crystal & symmetry & functional & result \\
\hline
orthorhombic Al$_{4}$Au$_{4}$Y$_{3}$ & Immm, No. 71 & r2SCAN & d$_{NN}$(Au–Al) 2.62 Å; d$_{NN}$(Y–Au) 3.01 Å \\
tetragonal FeMnSn$_{4}$ & I422, No. 97 & r2SCAN & ⟨q$_{Bader}$⟩(Mn) 0.28 e; ⟨q$_{Bader}$⟩(Fe) -0.03 e; ⟨q$_{Bader}$⟩(Sn) -0.06 e \\
CrZn5 & Cmmm & r2SCAN & minimum Zn–Zn interatomic distance 2.62 Å; d$_{NN}$(Cr–Zn) 2.71 Å \\
chalcophanite (ZnMn$_{3}$O$_{7}$·3H$_{2}$O) & - & r²SCAN+U+rVV10 & ΔH$_{f}$ -1.50 eV per atom \\